Computed values

We ran r²SCAN on La4CuIn3 in P4/mmm and found that its formation enthalpy is -0.50 eV/atom. We ran r²SCAN+rVV10 on BaSrPH in Amm2 and found that its formation enthalpy is -1.00 eV/atom. We ran r²SCAN on Mn3Rh4Sb in I4/mmm and found that its formation enthalpy is -0.53 eV/atom. We ran r²SCAN on Ca4Ni in Pm-3m and found that its formation enthalpy is 0.00 eV/atom. When CaRh2Sn4 in Pnma is calculated with r²SCAN, the formation enthalpy is -0.58 eV/atom. When Y3Au2In3 in P-62m is calculated with r²SCAN, the formation enthalpy is -0.79 eV/atom. When Zr6PdC4 in Cmcm is calculated with r²SCAN, the formation enthalpy is -0.91 eV/atom. When VRuGa in I4mm is calculated with r²SCAN, the formation enthalpy is -0.39 eV/atom. When Y2CuZn3Ga4 in P-4m2 is calculated with r²SCAN, the formation enthalpy is -0.49 eV/atom. When Rb4PdP2Se8 in P-1 is calculated with r²SCAN+rVV10, the formation enthalpy is -0.85 eV/atom. We ran r²SCAN on Na2ZrOsO6 in Fm-3m and found that its formation enthalpy is -2.16 eV/atom. When BaZnAm2S5 in I4/mcm is calculated with r²SCAN, the formation enthalpy is -1.85 eV/atom. We ran r²SCAN+rVV10 on TlPbTmCl6 in P-31c and found that its formation enthalpy is -1.93 eV/atom. When Ra3ThTe7 in Imm2 is calculated with r²SCAN+rVV10, the formation enthalpy is -1.51 eV/atom. We ran r²SCAN on Fe3InGe2 in P6/mmm and found that its formation enthalpy is 0.01 eV/atom. When In5Sn4Bi in P4/mmm is calculated with r²SCAN, the formation enthalpy is 0.11 eV/atom. When K3Tl(IO3)6 in P-1 is calculated with r²SCAN, the formation enthalpy is -0.74 eV/atom. When LiSbP4O12 in C2/c is calculated with r²SCAN, the formation enthalpy is -2.21 eV/atom. We ran r²SCAN on Mn3NiPd4 in Fmmm and found that its formation enthalpy is -0.40 eV/atom. We ran r²SCAN+U on dititanium trioxide in C2/m and found that its formation enthalpy is -3.14 eV/atom. Measurements on Ti2O3 (β, R-3c) find a formation enthalpy of -3.1526 eV/atom (298 K). When NpSCl in Pmmn is calculated with r²SCAN+rVV10, the formation enthalpy is -2.24 eV/atom. We ran r²SCAN+rVV10 on Y8AsTe4S3 in R-3m and found that its formation enthalpy is -1.90 eV/atom. We ran r²SCAN+rVV10 on LaUSe4 in C2/m and found that its formation enthalpy is -1.65 eV/atom. When InSnSb in P3m1 is calculated with r²SCAN+rVV10, the formation enthalpy is -0.02 eV/atom.